First-principles data

The B$_{\mathrm{Ga}}$–Be$_{\mathrm{i}}$ complex in GaN (charge +2, Cs symmetry, local vibrational mode: the 10th highest of 13, in a phonon gap) was studied in DFT (r2SCAN), where its vibration angle of the defect's Be atom with respect to the c-axis equals 87 degrees. Within DFT (r2SCAN), the Ag$_{\mathrm{Zn}}$–Al$_{\mathrm{Zn}}$ complex in ZnO (charge 0, C1 symmetry, local vibrational mode: the 7th highest of 8, in a phonon gap) is found to have a vibration angle of the defect's Al atom with respect to the c-axis of 22 degrees.